Computed values

YNi2SiP [I4mm] by r2SCAN => ρ(300 K) for 8 nm × 8 nm wire from r2SCAN 18.3 μΩ-cm
C49 HfGe2 by r2SCAN => ρ(300 K) for 8 nm × 8 nm wire from r2SCAN 38.4 μΩ-cm
AcI [P63/mmc, #194] by r2SCAN => ρ(300 K) for 8 nm × 8 nm wire from r2SCAN 40.2 μΩ-cm
ZrPtAl [P-62m, #189] by r2SCAN => ρ(300 K) for 8 nm × 8 nm wire from r2SCAN 38.5 μΩ-cm
ThSe [Pm-3m, #221] by r2SCAN => ρ(300 K) for 8 nm × 8 nm wire from r2SCAN 11.2 μΩ-cm
Ni5Be3Si4 [R-3m, #166] by r2SCAN => ρ(300 K) for 8 nm × 8 nm wire from r2SCAN 22.3 μΩ-cm
LaThP2 [P4/mmm, #123] by r2SCAN => ρ(300 K) for 8 nm × 8 nm wire from r2SCAN 31.4 μΩ-cm
Heusler Ni2TiIn by r2SCAN => ρ(300 K) for 8 nm × 8 nm wire from r2SCAN 63.8 μΩ-cm
MgIr4Al3 [P4/mmm, #123] by r2SCAN => ρ(300 K) for 8 nm × 8 nm wire from r2SCAN 13.2 μΩ-cm, electronic contribution to the thermal conductivity at 300 K 450 W/m-K
BaRhH2 [P4/mmm, #123] by r2SCAN => ρ(300 K) for 8 nm × 8 nm wire from r2SCAN 8.9 μΩ-cm
ZrTl [P4/mmm, #123] by r2SCAN => ρ(300 K) for 8 nm × 8 nm wire from r2SCAN 18.4 μΩ-cm
PrPd5Zn2 [I4/mmm] by r2SCAN => ρ(300 K) for 8 nm × 8 nm wire from r2SCAN 32.7 μΩ-cm
MgAgSb [F-43m] by r2SCAN => ρ(300 K) for 8 nm × 8 nm wire from r2SCAN 82.3 μΩ-cm
LiNi2P2 [I4/mmm, #139] by r2SCAN => ρ(300 K) for 8 nm × 8 nm wire from r2SCAN 34.0 μΩ-cm
Mg2Pd5Zn3 [Pmmm, #47] by r2SCAN => ρ(300 K) for 8 nm × 8 nm wire from r2SCAN 11.5 μΩ-cm
Pd2CuZn [Fm-3m, #225] by r2SCAN => ρ(300 K) for 8 nm × 8 nm wire from r2SCAN 32.2 μΩ-cm
TiRe2 [I4/mmm, #139] by r2SCAN => ρ(300 K) for 8 nm × 8 nm wire from r2SCAN 21.0 μΩ-cm
CoNiSiP [Pmc21, #26] by r2SCAN => ρ(300 K) for 8 nm × 8 nm wire from r2SCAN 20.0 μΩ-cm
Heusler Rh2CuSn [Fm-3m, #225] by r2SCAN => ρ(300 K) for 8 nm × 8 nm wire from r2SCAN 26.4 μΩ-cm
TiCu2P2 [P-3m1, #164] by r2SCAN => ρ(300 K) for 8 nm × 8 nm wire from r2SCAN 49.8 μΩ-cm
Th2B3C2 [Cmmm, #65] by r2SCAN => ρ(300 K) for 8 nm × 8 nm wire from r2SCAN 29.0 μΩ-cm
rock-salt ScSb [Fm-3m] by r2SCAN => ρ(300 K) for 8 nm × 8 nm wire from r2SCAN 62.7 μΩ-cm
half-Heusler MgNiBi [F-43m, #216] by r2SCAN => ρ(300 K) for 8 nm × 8 nm wire from r2SCAN 20.8 μΩ-cm
NbW [Cmmm, #65] by r2SCAN => ρ(300 K) for 8 nm × 8 nm wire from r2SCAN 16.5 μΩ-cm
LaBe2Ga2 [I4/mmm, #139] by r2SCAN => ρ(300 K) for 8 nm × 8 nm wire from r2SCAN 33.2 μΩ-cm
BaCuGe [P63/mmc] by r2SCAN => ρ(300 K) for 8 nm × 8 nm wire from r2SCAN 32.0 μΩ-cm
Hf3W2ReGe3 [Amm2, #38] by r2SCAN => ρ(300 K) for 8 nm × 8 nm wire from r2SCAN 97.6 μΩ-cm
YRh2 [Fd-3m] by r2SCAN => ρ(300 K) for 8 nm × 8 nm wire from r2SCAN 44.9 μΩ-cm
YAlSi [Cmcm, #63] by r2SCAN => ρ(300 K) for 8 nm × 8 nm wire from r2SCAN 25.6 μΩ-cm
Ca2MgPd2 [Immm, #71] by r2SCAN => ρ(300 K) for 8 nm × 8 nm wire from r2SCAN 17.7 μΩ-cm
Li4Pd2HF [P-6m2] by r2SCAN => ρ(300 K) for 8 nm × 8 nm wire from r2SCAN 10.3 μΩ-cm
Ca2NiRhN2 [Pmmm] by r2SCAN => ρ(300 K) for 8 nm × 8 nm wire from r2SCAN 6.4 μΩ-cm